First-principles data

Ru_Ir in Y4IrIn [F-43m] (site fraction 1/4) was studied in r2SCAN, where its lattice parameter a equals 13.68 Å, its average distance from the dopant site to its 6 nearest neighbors equals 2.820 Å and its lattice volume change on a per-atom basis equals -0.148 %.

Within PBEsol, Sr2TaO4 [I4/mmm] is found to have a lattice parameter a of 3.995 Å and a c lattice constant of 12.57 Å.

Au substituting for Te in TeO3 [R-3c] (25% Au) was studied in r2SCAN, where its lattice parameter a equals 4.926 Å, its c lattice constant equals 13.09 Å, its average distance from the dopant site to its 6 nearest neighbors equals 1.977 Å and its lattice volume change on a per-atom basis equals -0.709 %.

Within r2SCAN, P_O (3-fold site) in Zn2SnO4 (zinc orthostannate) [Cmmm] (site fraction 1/16) is found to have a lattice parameter a of 5.691 Å, a lattice constant b of 9.208 Å, a c lattice constant of 3.301 Å, an average distance from the dopant site to its 3 nearest neighbors of 2.042 Å and a lattice volume change on a per-atom basis of 5.040 %.